DFT results

Ca2Ni3PdSn4 (space group P-4m2); r2SCAN; magnitude of e²qQ/h at the Pd site 59.4 MHz; highest zero-field quadrupole resonance frequency of the Pd nuclei 17.8 MHz